DFT results

* Bi2Te2O7 in C2/m, monoclinic: evGW@r2SCAN calculated electronic band gap 4.20 eV
* MgPt2Al(100) in I4/mmm, tetragonal, slab thickness = 4.1 Å: HSE03+SOC calculated electronic band gap 0.00 eV
* Ni7Cu5 in Pmm2, orthorhombic: DFT-HSE06 calculated electronic band gap 0.00 eV
* Zr5In in Cmmm, (100) surface, 8.8 Å film: HSE12s calculated electronic band gap 0.00 eV
* ScBr3 in R-3, rhombohedral, two-dimensional (2D) nanosheet, 2-layer stack: HSE12 calculated electronic band gap 4.74 eV; vs measured: bulk ScBr3 (R-3): optical gap 3.5 eV (p to d band edge, approximate, optical absorption)
* Mn2Rh3Ge in P-3m1, (11-20) surface, 4.2 Å film: DFT-PBEsol calculated electronic band gap 0.00 eV
* ZrWMoS6 in Cm, monoclinic, two-dimensional (2D) nanosheet, layer number N = 1: HSE06+D3 calculated electronic band gap 0.87 eV
* Be2ZnCd2SSe4 in Cm, monoclinic: HSEsol calculated electronic band gap 2.43 eV
* NbC in P-6m2, hexagonal: BEEF-vdW calculated electronic band gap 0.00 eV; vs measured: NbC (NaCl type, Fm-3m): band gap 0 eV (a metal, no gap)
* Pd8CdAu7Bi2 in Cm, monoclinic: DFT-HSE06 calculated electronic band gap 0.00 eV
* Au6Ag2Zn3(100) in C2/m, monoclinic, slab thickness = 9.2 Å: rVV10+SOC calculated electronic band gap 0.00 eV
* GdSI in Pmmn, orthorhombic, two-dimensional (2D) nanosheet, 2-layer stack: HSEsol calculated electronic band gap 3.28 eV
* Nb5Cr4Fe(110) in P4/mmm, tetragonal, slab thickness = 8.6 Å: DFT-HSE06 calculated electronic band gap 0.00 eV
* SnO in Pmn21: DFT-HSE06 calculated electronic band gap 2.06 eV; vs measured: SnO (P4/nmm): band gap 0.7 eV (indirect, optical absorption)
* La6Co2N in C2/m, (010) surface, 7.7 Å film: WC calculated electronic band gap 0.00 eV
* Pt4Zn2CdAl in Amm2, orthorhombic: DFT-HSE06 calculated electronic band gap 0.00 eV
* ordered ScNbFeSi0.5Ge1.5 in Cm, monoclinic: r2SCAN+rVV10 calculated electronic band gap 0.00 eV
* CoCrP2 in P21/m: N12 calculated electronic band gap 0.00 eV
* Ti4TaAl5 in P2/m, (110) surface, 5.2 Å film: DFT-PBEsol calculated electronic band gap 0.00 eV
* BaMg2AgSi(100) in I4mm, tetragonal, slab thickness = 9.1 Å: DFT-HSE06 calculated electronic band gap 0.00 eV
* ZrTiZnGa(100) in I-4m2, tetragonal, slab thickness = 8.3 Å: DFT-HSE06 calculated electronic band gap 0.00 eV
* NbInS2(11-20) in P-6m2, hexagonal, slab thickness = 9.8 Å: DFT-PBEsol calculated electronic band gap 0.00 eV
* Mg2LaAs2, (10-11)-oriented film, ~10 Å thick, indexed on the ordered crystal's axes: HISS calculated electronic band gap 0.00 eV
* ordered RbAgCd0.5Hg0.5Se2 in C222, orthorhombic: sX-LDA calculated electronic band gap 1.03 eV